In6MoO12 (R-3), holes; HSE06+SOC (remark: The holes are so heavy that they may hop rather than move in bands, which the calculation assumes); Seebeck coefficient S at T = 900 K and doping concentration 1e+18 cm⁻³: 916 μV/K; Seebeck coefficient S at T = 900 K and doping concentration 1e+19 cm⁻³: 718 μV/K; Seebeck coefficient S at T = 900 K and doping concentration 1e+20 cm⁻³: 520 μV/K; Seebeck coefficient S at T = 900 K and doping concentration 1e+21 cm⁻³: 323 μV/K
Cd2Mn3O8 (C2/m, monoclinic), evaluated at temperature T = 300 K; r2SCAN+U; lattice thermal conductivity κL in the a direction: 9.0 W/(m K); κL along b: 10 W/(m K); lattice thermal conductivity κl in the c direction: 13 W/(m K)
Pd3In (Pm-3m, cubic); r²SCAN; Raman scattering efficiency S of the strongest mode: 0 ×10⁻⁹ per cm per sr; summed Raman efficiency ΣS_i (all peaks): 0 ×10⁻⁹ per cm per sr
KNa2AuO2 (Pnnm), electrons; r2SCAN+SOC; Seebeck coefficient S at T = 900 K and doping concentration 1e+18 cm⁻³: -767 μV/K; Seebeck coefficient S at T = 900 K and doping concentration 1e+19 cm⁻³: -569 μV/K; Seebeck coefficient S at T = 900 K and doping concentration 1e+20 cm⁻³: -371 μV/K; Seebeck coefficient S at T = 900 K and doping concentration 1e+21 cm⁻³: -179 μV/K
melilite-type Sr2MnGe2OS6; r²SCAN; total magnetic moment per atom: 0.00 μ_B/atom
InAl4Sb5 (Imm2); r2SCAN and r2SCAN+rVV10; refractive index for light polarized along the a axis: 3.286; index of refraction for b-polarized light: 3.296; n (E ∥ c): 3.288
vlodavetsite (Ca2Al(SO4)2ClF2·4H2O); r²SCAN; rms vibrational amplitude of sulfur in the c direction at 298 K: 0.096 Å; rms thermal displacement of S atoms normal to the c axis at 298 K: 0.094 Å; rms vibrational amplitude of chlorine in the c direction at 298 K: 0.085 Å; rms thermal displacement of Cl atoms normal to the c axis at 298 K: 0.180 Å; rms vibrational amplitude of oxygen in the c direction at 298 K: 0.126 Å; rms thermal displacement of O atoms normal to the c axis at 298 K: 0.128 Å
ErSCl (Pmmn, orthorhombic); r2SCAN+rVV10; Er RMS displacement per axis at 298 K: 0.101 Å; S RMS displacement per axis at 298 K: 0.101 Å; Cl RMS displacement per axis at 298 K: 0.137 Å
SrCrSn(PO4)3 (R-3, rhombohedral); r2SCAN+U (remark: without LO-TO splitting); top zone-centre optical mode: 1211 cm-1
Zn(N3)2 (C2, monoclinic); r²SCAN; hole Fröhlich coupling constant: 4.73; binding energy of the hole polaron: 163 meV; polaron-renormalized hole effective mass: 6.4 mₑ; effective LO phonon energy ħω_LO: 33 meV
LaMgSn2 (I-42m), electrons; r2SCAN+SOC (remark: The undoped crystal's own electrons and holes change the coefficient by 10 μV/K or more up to 10²¹ per cm³ at 300 K, up to 10²¹ at 600 K and up to 10²¹ at 900 K, and the second set's often at heavier doping and lower temperature too. Those values, of which some even have their sign reversed, hang on the overlap, and on giving electrons and holes the same relaxation time. r2SCAN can close a real gap. HSE06 gives these bands no gap); Seebeck coefficient S at T = 900 K and doping concentration 1e+18 cm⁻³: 17 μV/K; Seebeck coefficient S at T = 900 K and doping concentration 1e+19 cm⁻³: 16 μV/K; Seebeck coefficient S at T = 900 K and doping concentration 1e+20 cm⁻³: 15 μV/K; Seebeck coefficient S at T = 900 K and doping concentration 1e+21 cm⁻³: 7 μV/K
ScV3O9 (C2/c, monoclinic), free carriers (electrons); r2SCAN+SOC; (PF/τ)_max (300 K): 4.9 ×10¹⁰ W/(m K² s); (PF/τ)_max (600 K): 8.5 ×10¹⁰ W/(m K² s); (PF/τ)_max (900 K): 10 ×10¹⁰ W/(m K² s)
Sn2O3 (C2/m, monoclinic), free carriers (electrons); HSE06+SOC; Seebeck coefficient S at room temperature and doping concentration 1e+18 cm⁻³: -420 μV/K; Seebeck coefficient S at room temperature and doping concentration 1e+19 cm⁻³: -228 μV/K; Seebeck coefficient S at room temperature and doping concentration 1e+20 cm⁻³: -77 μV/K; Seebeck coefficient S at room temperature and doping concentration 1e+21 cm⁻³: -44 μV/K
Pd3In7 (Im-3m), Pd 3d core level, reference: palladium, in space group 225; r²SCAN; Fermi-level-referenced binding energy (BE): 336.72 eV; binding energy shift ΔEB: 1.64 eV; initial-state contribution to the binding energy shift: 0.90 eV; screening contribution to the core-level shift: 0.74 eV
ZrSn(PO4)2 (C2/m, monoclinic), O 1s core electrons, reference: IrO2, in space group 136; r²SCAN; BE relative to the VBM: 529.63 eV; binding energy shift ΔEB: -0.37 eV; initial-state contribution to the binding energy shift: -2.72 eV; screening contribution to the core-level shift: 2.35 eV
A-site-ordered spinel CuInCr4Se8, evaluated at temperature T = 600 K; r²SCAN; median heat-carrier MFP: 39 nm; median speed of heat-carrying phonons: 2.3 km s⁻¹; median relaxation time τ of the heat carriers: 15 ps
ordered ZnSnAs0.5P1.5 (C2, monoclinic); r2SCAN+SOC (remark: The undoped crystal's own electrons and holes change the coefficient by 10 μV/K or more up to 10¹⁸ per cm³ at 900 K, and the second set's often at heavier doping and lower temperature too. Those values hang on the gap, and on giving electrons and holes the same relaxation time. r2SCAN usually makes a gap too narrow. HSE06 gives these bands a gap of 1.37 eV); intrinsic S(600 K) along the σ_max axis: -432 μV/K; intrinsic S(900 K) along the σ_max axis: -250 μV/K; thermoelectric power of the undoped crystal along its second-best conducting axis at 600 K: -515 μV/K; thermoelectric power of the undoped crystal along its second-best conducting axis at 900 K: -303 μV/K; thermoelectric power of the undoped crystal along its least conducting principal axis at 600 K: -579 μV/K; thermoelectric power of the undoped crystal along its least conducting principal axis at 900 K: -330 μV/K
La3CuSiSe7 (P63, hexagonal); r2SCAN+rVV10; shortest Si–Se distance: 2.25 Å; shortest Cu–Se distance: 2.37 Å; shortest La–Se distance: 2.98 Å
ordered Cd0.5Zn0.5Te (P-4m2, tetragonal); r2SCAN+rVV10; mean Cd on-site force constant: 83 N/m; mean Zn on-site force constant: 79 N/m; mean Te on-site force constant: 115 N/m
NiAs-type NbS; r²SCAN (remark: has imaginary modes; without LO-TO splitting); top zone-centre optical mode: 379 cm-1
Na4FeO3 (Cc); r2SCAN+U; mean Na on-site force constant: 65 N/m; mean Fe on-site force constant: 239 N/m; mean O on-site force constant: 143 N/m
TlIn5S6 (P21/m, monoclinic); r2SCAN and r2SCAN+rVV10; static εr: 20.2
CuMg2O3 (C2/m, monoclinic); r²SCAN; shortest Cu–O distance: 1.98 Å; shortest Mg–O distance: 2.03 Å
ordered Rb3AuI1.5Br0.5 (C2/m, monoclinic); r²SCAN; temperature coefficient of the valence band edge at room temperature (fixed lattice): 1.05 meV/K; zero-point shift ΔE_VBM without lattice expansion: 133 meV; electron–phonon renormalisation of the valence band maximum at room temperature with fixed lattice parameters: 396 meV
CdC2O2N2H6I2 (P-1, triclinic), hole transport; r2SCAN+SOC; Seebeck coefficient S at T = 600 K and doping concentration 1e+18 cm⁻³: 684 μV/K; Seebeck coefficient S at T = 600 K and doping concentration 1e+19 cm⁻³: 486 μV/K; Seebeck coefficient S at T = 600 K and doping concentration 1e+20 cm⁻³: 286 μV/K; Seebeck coefficient S at T = 600 K and doping concentration 1e+21 cm⁻³: 74 μV/K
La3MnAlS7 (P63, hexagonal); r²SCAN; mean La on-site force constant: 111 N/m; mean Mn on-site force constant: 73 N/m; mean Al on-site force constant: 215 N/m; mean S on-site force constant: 109 N/m
NiTaO4 (I41md, tetragonal); r2SCAN+U and HSE06; wavenumber of the most intense infrared band: 405 cm-1; highest infrared intensity among the vibrational modes: 1780 km/mol; total integrated IR intensity: 6533 km/mol; highest polar LO phonon frequency: 773 cm-1
ZrSnSeS3 (Pmn21, orthorhombic), evaluated at temperature T = 300 K; r2SCAN+rVV10; 100 × F_cubic/F_harmonic at classical thermal displacements: 18; four-phonon percentage of the total scattering rate of heat-carrying phonons: 13; coherence contribution to lattice thermal conductivity in percent: 7
ZnSiSb2 (I-42d); r2SCAN+rVV10; rms vibrational amplitude of zinc in the c direction at 298 K: 0.117 Å; rms thermal displacement of Zn atoms normal to the c axis at 298 K: 0.116 Å; rms vibrational amplitude of silicon in the c direction at 298 K: 0.095 Å; rms thermal displacement of Si atoms normal to the c axis at 298 K: 0.099 Å; rms vibrational amplitude of antimony in the c direction at 298 K: 0.098 Å; rms thermal displacement of Sb atoms normal to the c axis at 298 K: 0.098 Å
Ca3MoN4 (Pmn21, orthorhombic), evaluated at temperature T = 600 K; r²SCAN; 50% thermal conductivity accumulation frequency at 100 nm grain size: 84 cm-1; 90% thermal conductivity accumulation frequency at 100 nm grain size: 199 cm-1
Sr2Ca2As2O (I4/mmm, tetragonal), hole transport; r2SCAN+SOC; Seebeck coefficient S at T = 900 K and doping concentration 1e+18 cm⁻³: 658 μV/K; Seebeck coefficient S at T = 900 K and doping concentration 1e+19 cm⁻³: 461 μV/K; Seebeck coefficient S at T = 900 K and doping concentration 1e+20 cm⁻³: 269 μV/K; Seebeck coefficient S at T = 900 K and doping concentration 1e+21 cm⁻³: 112 μV/K
TaIrSi (Pnma, orthorhombic), hole transport; HSE06+SOC; Seebeck coefficient S at room temperature and doping concentration 1e+18 cm⁻³: -3 μV/K; Seebeck coefficient S at room temperature and doping concentration 1e+19 cm⁻³: -3 μV/K; Seebeck coefficient S at room temperature and doping concentration 1e+20 cm⁻³: -3 μV/K; Seebeck coefficient S at room temperature and doping concentration 1e+21 cm⁻³: 1 μV/K